Calculations on the S-doped Cu Σ17(223) grain boundary (structure II, small-volume substitutional site) with PET-MAD (a learned potential) yield an E_seg per defect of -0.0745 eV, a grain boundary formation energy of 0.856 J/m2 and an excess volume per unit area of 0.799 Å.

With the mean of r2SCAN and BEEF-vdW, we obtain for O/Re(0001) at +3% strain an O adsorption energy at 1/4 ML coverage of -3.76 eV, an incremental adsorption energy of O from 1/4 to 1/2 ML coverage of -3.63 eV, a ΔWF at 1/4 ML coverage of 0.09 eV, a ν_⊥(O) at 1/4 ML of 518 cm⁻¹ and an energy change ΔE for reversing the order of the top two layers beneath an oxygen adlayer of 0.00 eV atom⁻¹.

Calculations on oxygen on a monolayer of Ta on V on Ta(110) with BEEF-vdW (Quantum ESPRESSO, free layers: 2, layers: 4, spin orbit: False) yield an O adsorption energy at 1/4 ML coverage of -4.82 eV and a ΔWF at 1/4 ML coverage of -0.15 eV.

With PET-MAD (a learned potential), we obtain for the C-doped Ru (10-13) grain boundary (dopant at interstitial position 1, cell enlarged 2-fold) an E_seg per defect of -1.28 eV and an excess volume per unit area of 0.190 Å.

With PET-MAD (a learned potential), we obtain for a (10-15) grain boundary in Ru, second form, with S in hole 1 an E_seg per defect of -1.13 eV, a grain boundary formation energy of 1.15 J/m2 and an excess volume per unit area of 0.548 Å.

With PET-MAD (a learned potential), we obtain for the Si⁰–Si¹⁺–O diffusion step of silicon at the interface of SiO2 with (110)-oriented silicon (structural model C, entry 47, 2.35 Å Si–Si separation, 141° Si–O–Si angle) subjected to a strain of +3.2% an energy of formation relative to the atom in the silicon crystal of 4.37 eV and a hop reaction energy (E_FS − E_IS) of -1.96 eV.

Calculations on the Rh Σ11(113) grain boundary with B at interstitial site 1 with PET-MAD (a learned potential) yield an E_seg per defect of -0.725 eV, a grain boundary formation energy of -0.54 J/m2 and an excess volume per unit area of 0.474 Å.

Calculations on Sb for Si in plane 3 (site 3, with 4 Si as neighbours) at a contact of amorphous Co0.50Si0.50 on Si, sample 2 with r2SCAN (VASP, relaxed) yield an E_seg (bulk → site) of -0.821 eV, a ΔΦ_Bn of -0.587 eV and a dopant-induced volume change of 8.10 Å3.

Calculations on the Si-segregated Σ5(310) boundary in Ir (interstitial position 1) with PET-MAD (a learned potential) yield an E_seg per defect of -0.977 eV, a grain boundary formation energy of 0.875 J/m2 and an excess volume per unit area of 0.777 Å.

With r2SCAN (VASP, relaxed), we obtain for wide sample 7 of the contact of amorphous Ti0.50(Si,Ge)0.50 on Si0.5Ge0.5 with Ge replaced by S at plane 2, site 4 (2 Ge and 2 Si neighbours) an E_seg (bulk → site) of -1.08 eV, a ΔΦ_Bn of -0.145 eV and a dopant-induced volume change of 2.78 Å3.

With r2SCAN (VASP), we obtain for O adsorbed on monolayer Pt on Ir(111) after exposure to 3 L of O2 at 400 K a ΔE_ads for the last O atoms to adsorb of -0.727 eV and an integral adsorption energy per O atom of -0.66 eV.

With DFT (r2SCAN), we obtain for the W Σ19(116) GB with B_i at site 2 an E_seg per defect of -3.92 eV, a grain boundary formation energy of 0.728 J/m2, an excess volume per unit area of 0.416 Å and a specific resistance γ_R of 1.215 fΩ m².

Calculations on Sb for Si in the film (site 1, with 2 Mo and 2 Si as neighbours) at a contact of amorphous Mo0.33Si0.67 on Si, sample 3 with DFT (r2SCAN) yield a dopant-induced volume change of 4.59 Å3, a residual energy (dopant removed) of 0.0022 eV and a magnitude of the residual volume change ΔV_res after dopant removal of 0.047 Å3.

With PET-MAD (a learned potential, unrelaxed), we obtain for Ga for Ge in the film (site 3, with 4 Ti, 2 Ge and 1 Si as neighbours) at a contact of amorphous Ti0.50(Si,Ge)0.50 on Si0.5Ge0.5, sample 4 an E_seg (bulk → site) of -0.0195 eV.

Calculations on S hopping along Si²⁺-O-Si⁴⁺ at a Si(001)/SiO2 interface, model B (across 21: Si-O-Si 150°) at -1.5% strain with hybrid DFT (HSE06) yield a hop reaction energy (E_FS − E_IS) of 0.187 eV and an E_mig of 0.802 eV.

With PET-MAD (a learned potential), we obtain for adsorbed oxygen on a single-layer Cu skin on Ru(0001) an O adsorption energy at 1/4 ML coverage of -2.83 eV, an incremental adsorption energy of O from 1/4 to 1/2 ML coverage of -1.90 eV, a differential O adsorption energy from 1/2 to 1 ML of -0.459 eV and a ν_⊥(O) at 1/4 ML of 388 cm⁻¹.

Calculations on an amorphous Ti0.62(Si,Ge)0.38 contact to Si0.5Ge0.5 with As substituting for Si in the film (site 5 of sample 1, neighbours: 8 Ti, 1 Ge) with PET-MAD (a learned potential, unrelaxed) yield an E_seg (bulk → site) of -0.878 eV.

With PET-MAD (a learned potential), we obtain for the Ir Σ3(112) grain boundary a grain boundary formation energy of 0.843 J/m2 and an excess volume per unit area of 0.202 Å.

With DFT (r2SCAN), we obtain for the C-segregated Σ11(113) GB of Cu (2× cell, interstitial position 1) an E_seg per defect of -0.862 eV, a grain boundary formation energy of -0.295 J/m2, an excess volume per unit area of 0.309 Å and a specific resistance γ_R of 0.5356 fΩ m².

Calculations on the Ru (20-21) GB with S_i (site 1) + O_i (site 2) + O_Ru (tight site) with PET-MAD (a learned potential) yield an E_seg per defect of -1.39 eV, a grain boundary formation energy of -1.97 J/m2 and an excess volume per unit area of 1.33 Å.

With a tunnelling model on HSE06 with spin–orbit coupling, we obtain for substitutional S on Si site 6 of plane 4, with 4 Si nearest neighbors, in wide sample 8 of an amorphous Ti0.50Si0.50 contact to Si a log₁₀(ρ_c in Ω·cm²) of -9.33.

Calculations on N hopping along O-Al(for Si⁴⁺)-F(for O) at a Si(110)/SiO2 interface, model A (around 29: Si-O-Si 143° and 157°) at -1.2% strain with PET-MAD (a learned potential) yield an energy of formation relative to the atom in the silicon crystal of 3.54 eV and a hop reaction energy (E_FS − E_IS) of -1.28 eV.

With DFT (r2SCAN), we obtain for a Σ9(221) Cu grain boundary with the atom at the expanded site removed an E_seg per defect of -1.10 eV, a grain boundary formation energy of 0.927 J/m2, an excess volume per unit area of 0.341 Å and a specific resistance γ_R of 0.1958 fΩ m².

With PET-MAD (a learned potential), we obtain for the O-doped Ru (10-11) grain boundary (dopant at interstitial position 1, cell enlarged 4-fold) an E_seg per defect of -0.699 eV and an excess volume per unit area of 0.186 Å.

With PET-MAD (a learned potential, unrelaxed), we obtain for B replacing Ge in layer 1 at an amorphous Ti0.62(Si,Ge)0.38 contact to Si0.5Ge0.5 (sample 4, site 4, nearest neighbours: 5 Ti, 1 Ge, 1 Si) an E_seg (bulk → site) of -0.476 eV.

With a tunnelling model on r2SCAN (VASP, relaxed, spin orbit: False), we obtain for In for Si in plane 3 (site 2, with 4 Si as neighbours) at a contact of amorphous Ti0.50Si0.50 on Si, sample 17 a log₁₀(ρ_c in Ω·cm²) of -9.16.

With PET-MAD (a learned potential, unrelaxed), we obtain for C for Si in plane 1 (site 3, with 4 Ti and 3 Si as neighbours) at a contact of amorphous Ti0.50Si0.50 on Si, sample 3 an E_seg (bulk → site) of -0.212 eV.

With PET-MAD (a learned potential), we obtain for S hopping along Ge(for Si¹⁺)-Te(for O)-Si⁴⁺ at a Si(111)/SiO2 interface, model C (across 20: Si-O-Si 135°) a hop reaction energy (E_FS − E_IS) of 0.00439 eV and an E_mig of 1.22 eV.

Calculations on the Si/amorphous Ti0.50Si0.50 interface (sample 17) with As in place of Si at site 4 of layer 2 (neighboring atoms: 3 Ti and 3 Si) with a tunnelling model on HSE06 with spin–orbit coupling yield a log₁₀(ρ_c in Ω·cm²) of -9.13.

With DFT (r2SCAN), we obtain for a (20-21) grain boundary in Ru with C in hole 1 and S for its roomy atom an E_seg per defect of -1.17 eV, a grain boundary formation energy of -0.548 J/m2, an excess volume per unit area of 1.03 Å and a specific resistance γ_R of 0.9584 fΩ m².

With r2SCAN (our DFT code, relaxing), we obtain for the P-doped Ir Σ3(111) GB (substitution at the open site, 3-fold cell) an E_seg per defect of -0.306 eV, a grain boundary formation energy of -0.0884 J/m2 and an excess volume per unit area of 0.705 Å.

Calculations on Sn for Si in the film (site 9, with 7 Ti and 2 Si as neighbours) at a contact of amorphous Ti0.62Si0.38 on Si, sample 3 with r2SCAN (VASP, relaxed, spin orbit: False) yield an E_seg (bulk → site) of 0.725 eV, a ΔΦ_Bn of 0.337 eV and a dopant-induced volume change of 16.6 Å3.